Computed values

formula	case	functional	remark	result
W(110) (clean surface)	reaction Hf(NMe2)4 → Hf(NMe2)3* + NMe2* (Hf(NMe2)4 = tetrakis(dimethylamido)hafnium) at a full inhibitor layer of ethanol (bound by EtOH → C2H5O* + ½ H2; 6.7 per nm²), less one molecule per cell,, 1.48 nm² supercell, gas pressure 10 Pa	transition-state theory on optB88-vdW//r2SCAN+rVV10	not checked against measurements; from a constrained structure, not a true saddle; its electronic state is in doubt; the final products' energy is unknown; the reference layer relaxed to a lower form; with estimated vibrations	log₁₀ of the net reaction rate per surface site (s⁻¹) at 150 °C, side reactions ignored -34.1; log₁₀ of the net reaction rate per surface site (s⁻¹) at 250 °C, side reactions ignored -28.9; log₁₀ of the net reaction rate per surface site (s⁻¹) at 350 °C, side reactions ignored -25.4
clean C54-TiSi₂(001) surface	reaction MoO2Cl2 → MoO2Cl* + Cl*, 1.57 nm² supercell, gas pressure 10 Pa	transition-state theory on r2SCAN+rVV10	this method missed its lab check on sticking probabilities; no saddle was found; other bonds change too; the product can fall back, so it assumes a further step that takes 1 s; the slab has a lower form	log₁₀ of the net reaction rate per surface site (s⁻¹) at 150 °C, side reactions ignored 0.5; log₁₀ of the net reaction rate per surface site (s⁻¹) at 250 °C, side reactions ignored 0.5; log₁₀ of the net reaction rate per surface site (s⁻¹) at 350 °C, side reactions ignored 0.6; log₁₀ of the net reaction rate per surface site (s⁻¹) at 450 °C, side reactions ignored 0.6
model SiOCH: methylated a-SiO₂, 2.8 Si-CH₃ nm⁻², 1.4 OH nm⁻²	reaction phenol → OPh* + H* (by O-H scission, opening one of the surface's Si-O bonds), 1.45 nm² supercell, gas pressure 10 Pa	transition-state theory on ωB97M-V//r2SCAN+rVV10	r2SCAN+rVV10 missed its lab check on sticking probabilities; one patch of a glass that a learned potential made; the product can fall back, so it assumes a further step that takes 1 s; the slab may have a lower form	log₁₀ of the net reaction rate per surface site (s⁻¹) at 150 °C, side reactions ignored -4.8; log₁₀ of the net reaction rate per surface site (s⁻¹) at 250 °C, side reactions ignored -5.5; log₁₀ of the net reaction rate per surface site (s⁻¹) at 350 °C, side reactions ignored -6.8; log₁₀ of the net reaction rate per surface site (s⁻¹) at 450 °C, side reactions ignored -7.7
bare TiN(100) slab	reaction MoCl5 → MoCl4* + Cl* at a full inhibitor layer of butanethiol (bound by BuSH → C4H9S* + ½ H2; 5.6 per nm²), 1.78 nm² supercell, gas pressure 10 Pa	transition-state theory on rev-vdW-DF2//r2SCAN+rVV10	not checked against measurements; from a constrained structure, not a true saddle; its electronic state is in doubt; other bonds change too; the adsorbed precursor is ionized, so this holds only at about one per cell; the inhibitors move aside, over an unknown barrier; the product can fall back, so it assumes a further step that takes 1 s; the reference layer relaxed to a lower form; the top may be a constrained point on the way into the layer; with estimated vibrations	log₁₀ of the net reaction rate per surface site (s⁻¹) at 250 °C, side reactions ignored -22.8; log₁₀ of the net reaction rate per surface site (s⁻¹) at 400 °C, side reactions ignored -18.0; log₁₀ of the net reaction rate per surface site (s⁻¹) at 550 °C, side reactions ignored -16.8
amorphous Al2O3 with 7.2 OH per nm²	reaction Mo(CO)6 → Mo(CO)5* + CO at a full inhibitor layer of butyl(dimethylamino)dimethylsilane (bound by SiMe2(nBu)(NMe2) + H* → SiC6H15* + C2H7N; 2.7 per nm²), less one molecule per cell,, 1.11 nm² cell, gas at 10 Pa	transition-state theory on optB88-vdW//r2SCAN+rVV10	not checked against measurements; one patch of a glass that a learned potential made; the reference layer relaxed to a lower form; the slab has a lower form; with estimated vibrations	log₁₀ of the net reaction rate per surface site (s⁻¹) at 150 °C, side reactions ignored -13.7; log₁₀ of the net reaction rate per surface site (s⁻¹) at 250 °C, side reactions ignored -11.2; log₁₀ of the net reaction rate per surface site (s⁻¹) at 350 °C, side reactions ignored -9.4
amorphous TiO₂ surface with an OH density of 4.1 nm⁻²	reaction O-H* + TiCl4 → O-TiCl3* + HCl, 1.46 nm² supercell, gas pressure 10 Pa	transition-state theory on HSE06-D3(BJ)//r2SCAN+rVV10	r2SCAN+rVV10 missed its lab check on sticking probabilities; a higher saddle may lie on the way; one patch of a glass that a learned potential made; the adsorbed molecule has a nearly broken bond	log₁₀ of the net reaction rate per surface site (s⁻¹) at 150 °C, side reactions ignored 4.3; log₁₀ of the net reaction rate per surface site (s⁻¹) at 250 °C, side reactions ignored 4.2; log₁₀ of the net reaction rate per surface site (s⁻¹) at 350 °C, side reactions ignored 4.2; log₁₀ of the net reaction rate per surface site (s⁻¹) at 450 °C, side reactions ignored 4.2
amorphous Si3N4 with 4.3 NH2 and 4.3 NH per nm²	reaction Mo(cht)(CO)3 → Mo(cht)(CO)2* + CO (Mo(cht)(CO)3 = tricarbonyl(cycloheptatriene)molybdenum) at a full inhibitor layer of butanal (bound by butanal → C4H8O*; 0.9 per nm²), 1.16 nm² cell, gas at 10 Pa	transition-state theory on rev-vdW-DF2//r2SCAN+rVV10	not checked against measurements; an unconfirmed saddle; its edge-sharing tetrahedra may be unusually reactive; one patch of a glass that a learned potential made; the slab has a lower form; with estimated vibrations	log₁₀ of the net reaction rate per surface site (s⁻¹) at 150 °C, side reactions ignored -9.6; log₁₀ of the net reaction rate per surface site (s⁻¹) at 250 °C, side reactions ignored -8.1; log₁₀ of the net reaction rate per surface site (s⁻¹) at 350 °C, side reactions ignored -7.0
Mo(110) (clean surface)	reaction Mo(PhEt)2 → Mo(PhEt)* + PhEt* (Mo(PhEt)2 = bis(ethylbenzene)molybdenum) at a full inhibitor layer of aniline (bound by aniline → C6H6N* + ½ H2; 2.6 per nm²), 1.54 nm² supercell, gas pressure 10 Pa	transition-state theory on r2SCAN+rVV10	not checked against measurements; a structure isn't fully relaxed; from a constrained structure, not a true saddle; its electronic state is in doubt; the final products' energy is unknown; the inhibitors move aside, over an unknown barrier; with estimated vibrations	log₁₀ of the net reaction rate per surface site (s⁻¹) at 150 °C, side reactions ignored -66.6; log₁₀ of the net reaction rate per surface site (s⁻¹) at 250 °C, side reactions ignored -54.1; log₁₀ of the net reaction rate per surface site (s⁻¹) at 350 °C, side reactions ignored -45.5
Ru(0001) (clean surface)	reaction Ru(cymene)(chd) → C16H21Ru* + H* (by C-H scission; Ru(cymene)(chd) = (1,3-cyclohexadiene)(p-cymene)ruthenium) at a full inhibitor layer of butanethiol (bound by BuSH → C4H9S* + ½ H2; 5.7 per nm²), 1.57 nm² supercell, gas pressure 10 Pa	transition-state theory on optB88-vdW//r2SCAN+rVV10	not checked against measurements; from a constrained structure, not a true saddle; the final products' energy is unknown; with estimated vibrations	log₁₀ of the net reaction rate per surface site (s⁻¹) at 150 °C, side reactions ignored -74.2; log₁₀ of the net reaction rate per surface site (s⁻¹) at 250 °C, side reactions ignored -60.6; log₁₀ of the net reaction rate per surface site (s⁻¹) at 350 °C, side reactions ignored -51.3
amorphous HfO₂ surface with an OH density of 6.7 nm⁻²	reaction O-H* + PH2(tBu) → O-PH(tBu)* + H2 (PH2(tBu) = (tert-butyl)phosphine), 1.19 nm² supercell, gas pressure 10 Pa	transition-state theory on ωB97M-V//r2SCAN+rVV10	r2SCAN+rVV10 missed its lab check on sticking probabilities; one patch of a glass that a learned potential made; other bonds change too; with estimated vibrations	log₁₀ of the net reaction rate per surface site (s⁻¹) at 150 °C, side reactions ignored -17.6; log₁₀ of the net reaction rate per surface site (s⁻¹) at 250 °C, side reactions ignored -14.4; log₁₀ of the net reaction rate per surface site (s⁻¹) at 350 °C, side reactions ignored -12.3; log₁₀ of the net reaction rate per surface site (s⁻¹) at 450 °C, side reactions ignored -10.7
amorphous MoO₃ with 4.1 OH/nm² (model of the native oxide on Mo)	reaction O-H* + HfCl4 → O-HfCl3* + HCl at a full inhibitor layer of 3-hexyne (bound by hexyne + H* → C6H11*; 2.7 per nm²), 1.46 nm² supercell, gas pressure 10 Pa	transition-state theory on optB88-vdW//r2SCAN+rVV10	not checked against measurements; from a constrained structure, not a true saddle; one patch of a glass that a learned potential made; the products lie above the transition state; with estimated vibrations	log₁₀ of the net reaction rate per surface site (s⁻¹) at 150 °C, side reactions ignored -1.5; log₁₀ of the net reaction rate per surface site (s⁻¹) at 250 °C, side reactions ignored -0.7; log₁₀ of the net reaction rate per surface site (s⁻¹) at 350 °C, side reactions ignored -0.2
wurtzite CoO(0001) with 5.7 bridging OH per nm² (a model of cobalt's native oxide)	reaction [C6H6N]* + Ru(EtCp)2 → EtCp* + [C6H6N]Ru(EtCp) (Ru(EtCp)2 = bis(ethylcyclopentadienyl)ruthenium) at a full inhibitor layer of aniline (bound by aniline + OH* → C6H6N* + H2O; 3.6 per nm²), less one molecule per cell,, 1.40 nm² cell, gas at 10 Pa	transition-state theory on optB88-vdW//r2SCAN+rVV10	not checked against measurements; from a constrained structure, not a true saddle; this method nearly closes the oxide's gap; with estimated vibrations	log₁₀ of the net reaction rate per surface site (s⁻¹) at 150 °C, side reactions ignored -30.8; log₁₀ of the net reaction rate per surface site (s⁻¹) at 250 °C, side reactions ignored -23.5; log₁₀ of the net reaction rate per surface site (s⁻¹) at 350 °C, side reactions ignored -19.3
Cu(111) (clean surface)	reaction SiMe(NMe2)3 → SiMe(NMe2)2* + NMe2* (SiMe(NMe2)3 = tris(dimethylamino)(methyl)silane), 0.88 nm² supercell, gas pressure 10 Pa	transition-state theory on rev-vdW-DF2//r2SCAN+rVV10	this method missed its lab check on sticking probabilities; crowded by its periodic images; the product can fall back, so it assumes a further step that takes 1 s; with estimated vibrations	log₁₀ of the net reaction rate per surface site (s⁻¹) at 150 °C, side reactions ignored -12.6; log₁₀ of the net reaction rate per surface site (s⁻¹) at 250 °C, side reactions ignored -12.8; log₁₀ of the net reaction rate per surface site (s⁻¹) at 350 °C, side reactions ignored -13.1; log₁₀ of the net reaction rate per surface site (s⁻¹) at 450 °C, side reactions ignored -13.3
H/Si₀.₅Ge₀.₅(100)-(2×1) (two H per dimer, one on each atom)	reaction Ge-H* + SiH3Me → Ge-SiH2Me* + H2 (SiH3Me = methylsilane), 1.22 nm² supercell, gas pressure 10 Pa	transition-state theory on ωB97M-V//r2SCAN+rVV10	r2SCAN+rVV10 missed its lab check on sticking probabilities; one random arrangement of the alloy	log₁₀ of the net reaction rate per surface site (s⁻¹) at 150 °C, side reactions ignored -22.3; log₁₀ of the net reaction rate per surface site (s⁻¹) at 250 °C, side reactions ignored -17.7; log₁₀ of the net reaction rate per surface site (s⁻¹) at 350 °C, side reactions ignored -14.5; log₁₀ of the net reaction rate per surface site (s⁻¹) at 450 °C, side reactions ignored -12.2
hydroxylated m-ZrO₂(1̄11), bridging OH coverage 4.5 nm⁻²	reaction Mo(PhEt)2 → Mo(PhEt)* + PhEt (Mo(PhEt)2 = bis(ethylbenzene)molybdenum), 1.33 nm² supercell, gas pressure 10 Pa	transition-state theory on HSE06-D3(BJ)//r2SCAN+rVV10	r2SCAN+rVV10 missed its lab check on sticking probabilities; a higher saddle may lie on the way; a lower path may exist; an upper limit	log₁₀ of the net reaction rate per surface site (s⁻¹) at 150 °C, side reactions ignored -5.9; log₁₀ of the net reaction rate per surface site (s⁻¹) at 250 °C, side reactions ignored -4.0; log₁₀ of the net reaction rate per surface site (s⁻¹) at 350 °C, side reactions ignored -3.5; log₁₀ of the net reaction rate per surface site (s⁻¹) at 450 °C, side reactions ignored -3.1
Cu₂O(100) slab with 5.6 bridge-bonded OH per nm² (native Cu oxide model)	reaction HfCp(NMe2)3 → Hf(C5H5)(NMe2)2* + NMe2* (with further changes of bonds; HfCp(NMe2)3 = (cyclopentadienyl)tris(dimethylamido)hafnium), 1.43 nm² supercell, gas pressure 10 Pa	transition-state theory on rev-vdW-DF2//r2SCAN+rVV10	this method missed its lab check on sticking probabilities; a lower path may exist; other bonds change too; the product can fall back, so it assumes a further step that takes 1 s; with estimated vibrations	log₁₀ of the net reaction rate per surface site (s⁻¹) at 150 °C, side reactions ignored -2.2; log₁₀ of the net reaction rate per surface site (s⁻¹) at 250 °C, side reactions ignored -2.6; log₁₀ of the net reaction rate per surface site (s⁻¹) at 350 °C, side reactions ignored -3.6; log₁₀ of the net reaction rate per surface site (s⁻¹) at 450 °C, side reactions ignored -5.4